gas-phase dissociative ionization e⁻ + La(OMe)3 → La(OMe)2 + OCH3⁺ (rearranged) + 2 e⁻ by PBE0-D3(BJ)//ωB97X-D3(BJ) (remark: not checked against measurements) → reaction threshold energy from thermochemistry at 0 K 11.75 eV
electron ionization of gaseous FSO3H with neutral loss of SO2F to leave OH⁺ and 2 free electrons, parent molecule: fluorosulfonic acid by PBE0-D3(BJ)//ωB97X-D3(BJ) (remark: not checked against measurements) → reaction threshold energy from thermochemistry at 0 K 16.74 eV
gas-phase dissociative electron attachment e⁻ + Ta(NtBu)Cl3 → TaCl3⁻ + NtBu by r2SCAN-D4//ωB97X-D3(BJ) (remark: not checked against measurements; a ground state's spin is unsure) → reaction threshold energy from thermochemistry at 0 K 4.85 eV
electron ionization of gaseous Ru(CO)(N2) with neutral loss of Ru(CO) to leave N2⁺ and 2 free electrons by CCSD(T)//ωB97X-D3(BJ) (remark: not checked against measurements) → reaction threshold energy from thermochemistry at 0 K 16.35 eV
fragmentation of a free Au(OH) molecule into Au⁺ + OH⁻ by inelastic electron scattering by ωB97M-V//ωB97X-D3(BJ) (remark: not checked against measurements) → reaction threshold energy from thermochemistry at 0 K 9.52 eV
electron-attachment-induced cleavage of vapor-phase WSCl3 into neutral WCl3 and the atomic sulfur anion by CCSD(T)//ωB97X-D3(BJ) (remark: not checked against measurements; some of this molecule's thresholds have a large triples correction) → reaction threshold energy from thermochemistry at 0 K 2.92 eV
GaH(AsH3) + H⁺ + 2e⁻ channel in the electron ionization of gas-phase GaH2(AsH3) by B2GP-PLYP-D3(BJ)//ωB97X-D3(BJ) (remark: not checked against measurements) → reaction threshold energy from thermochemistry at 0 K 15.38 eV
the gas-phase dissociative ionization e⁻ + Co(CO)(NO)(N2) → Co(CO)(NO)⁺ + N2 + 2 e⁻ by B2GP-PLYP-D3(BJ)//ωB97X-D3(BJ) (remark: not checked against measurements) → reaction threshold energy from thermochemistry at 0 K 7.83 eV
the gas-phase dissociative ionization e⁻ + Ni(C2H4)(CO) → Ni(CO)⁺ + C2H4 + 2 e⁻ by ωB97M-V//ωB97X-D3(BJ) (remark: not checked against measurements; unsure, as CCSD(T) disagrees) → reaction threshold energy from thermochemistry at 0 K 8.68 eV
gas-phase dissociative electron attachment e⁻ + InBr3(thf) → InBr2(thf)⁻ + Br, thf: tetrahydrofuran by B2GP-PLYP-D3(BJ)//ωB97X-D3(BJ) (remark: not checked against measurements) → reaction threshold energy from thermochemistry at 0 K 0.55 eV
gas-phase dissociative electron attachment e⁻ + CH2SiMe3 → CH3Si(CH2)CH3 + CH3⁻, parent molecule: trimethylsilylmethyl radical by PBE0-D3(BJ)//ωB97X-D3(BJ) (remark: not checked against measurements) → reaction threshold energy from thermochemistry at 0 K 2.43 eV
CoH + H⁺ + 2e⁻ channel in the electron ionization of gas-phase CoH2 by r2SCAN-D4//ωB97X-D3(BJ) (remark: not checked against measurements) → reaction threshold energy from thermochemistry at 0 K 15.87 eV